DFT results

LaCN2F (Cmcm, No. 63)
functional: HSE
calculated direct gap Eg,dir: 3.966 eV

ordered Hf0.75Zr0.25Se2 (P2/m, No. 10)
functional: HSE
mean distance d_avg of the 3 nearest atoms from the Se site: 2.657 Å

AgCu2Ti (I-4m2, No. 119)
functional: r2SCAN+SOC
atomic volume: 14.1 A^3/atom

PbCaS2 (R-3m)
functional: MACE-MPA-0 (machine-learned potential)
frequency of the lowest Γ-point optical mode (negative values denote imaginary frequencies): 56.81 cm⁻¹

Hf2S3 (R-3m)
functional: r2SCAN+rVV10
D(E) averaged from about 0.2 eV below to about 0.2 eV above EF: 0.270 states/eV per atom

FrOsF6 (R-3m, No. 166)
functional: optB86b-vdW
net magnetization: 0.38 μ_B/atom

AgGaTe2 (I-42d, No. 122), ε_biax = -3% in the (110) plane
functional: r²SCAN
calculated direct gap Eg,dir: 0.908 eV
lab value: unstrained AgGaTe2 (chalcopyrite, I-42d): band gap 1.32 eV (direct)

Ir2RhNi (I-4m2, No. 119)
functional: GGA-PBEsol
frequency of the lowest Γ-point optical mode (negative values denote imaginary frequencies): 146.4 cm⁻¹

RbHS (Cmcm), at 3 GPa, started as Cmcm
functional: HSE
calculated direct gap Eg,dir: 4.455 eV

ZrPtSe2Te2 (P3m1, No. 156), under uniaxial strain of +1.5% in the [11-20] direction, other dimensions fixed
functional: TASK
D(E) averaged from about 0.2 eV below to about 0.2 eV above EF: 0.103 states/eV per atom

Y3AuAl3Si2 (P-62m, No. 189)
functional: DFT-LDA
atomic volume: 18.9 A^3/atom

ordered BaRhSi2.5Ge0.5 (Amm2, No. 38)
functional: BEEF-vdW
atomic volume: 20.0 A^3/atom

ordered Mg0.5Zn0.5Y2O4 (F-43m, No. 216)
functional: HSE
atomic volume: 14.2 A^3/atom

AlBN2 (P3m1, No. 156), ε_biax = +0.5% in the (0001) plane
functional: HSE
calculated band gap: 5.71 eV

CdTi5 (P-6m2, No. 187), at 10 GPa
functional: r²SCAN
remark: without LO-TO splitting
highest optical phonon frequency at Γ: 291 cm⁻¹

BaIn2P2 (P63/mmc, No. 194)
functional: r²SCAN
density: 5.065 g/cm³
average distance from each atom to its closest neighbor: 2.770 Å
a: 4.197 Å
length of lattice vector c: 18.43 Å
mean distance d_avg of the 6 nearest atoms from the Ba site: 3.220 Å